First-principles data

r2SCAN gives an added W atom in TiSi (space group #62) (having replaced one Si by kick-out, that Si pushed off its site) a W Bader charge of -0.49 e, a local magnetic moment on W of 0 μ_B, a relaxation volume ΔV<sub>rel</sub> of 25.6 Å^3, a nearest W–Si separation of 2.36 Å and a nearest W–Ti separation of 2.52 Å.
r2SCAN on r2SCAN+rVV10 geometries predicts that a surface W atom (bonded to 10 W, and to I of the adsorbate; level with the adsorbate-free surface's top heavy atom; one of 10 alike) beside reacted SiI4 (split into Si (on W) and 4 × I (on W)) on bare W(110) (coverage 0.88 per nm²) (remark: other products may be lower) has a Bader effective charge of tungsten in the ground state of 0.09 e, a Bader atomic charge q(W) in the core-hole final state, hole charge counted of -0.49 e and a range of initial-state W 4f7/2 core-level shifts among like atoms (max − min) of 0.10 eV.
r2SCAN on r2SCAN+rVV10 geometries predicts that a W atom (in CH3Cl3W; bonded to C and 3 Cl, and to O of the surface) of the adsorbed product of the step O-WCl4* + AlMe3 → O-WMeCl3* + AlMe2Cl (earlier: WCl5 binds at O-H and loses Cl as HCl) on (101)-oriented α-cristobalite SiO<sub>2</sub> with a single-silanol surface concentration of 4.9 × 10¹⁴ cm⁻² (coverage = 0.61/nm2) (remark: the product may have lower forms) has a Bader effective charge of tungsten in the ground state of 2.30 e, a Bader atomic charge q(W) in the core-hole final state, hole charge counted of 2.07 e, a site-resolved W spin moment in the electronic ground state of 0.85 μ_B, a spin magnetic moment localised on the tungsten site with the core-level vacancy present of 0.83 μ_B and a ΔN<sub>Bader</sub> of the adsorbate (core-hole state minus ground state, overestimates charge transfer) of 0.32.